| formula | system | method | remark | result |
|---|---|---|---|---|
| amorphous Ga-Zn oxide (Ga:Zn = 1:2) | O atom (of those within 4 Å) whose 1s level changes most at interstitial H (charge -1) | r2SCAN meta-GGA | such values missed their lab check; a learned potential made the glass; some sites include a lasting rearrangement of the glass; most sites probably have a lower form | size of the quadrupole coupling C_Q of ¹⁷O (mean over the 6 sites where it's bonded to 1 Ga and 3 Zn) 2.93 MHz; size of the quadrupole coupling C_Q of ¹⁷O (mean over the 5 sites where it's bonded to 4 Zn) 2.73 MHz |
| amorphous In-Zn oxide (In:Zn = 1:2) | hydroxyl's O at an O vacancy holding two H (charge +2) | HSE06 on r²SCAN geometries | such values missed their lab check; a learned potential made the glass | size of the quadrupole coupling C_Q of ¹⁷O (mean over 7 sites) 5.47 MHz; size of the quadrupole coupling C_Q of ¹⁷O (lowest of 7 sites) 4.37 MHz; size of the quadrupole coupling C_Q of ¹⁷O (highest of 7 sites) 6.48 MHz; scatter (1σ) of the size of the quadrupole coupling C_Q of ¹⁷O (over 7 sites) 0.79 MHz |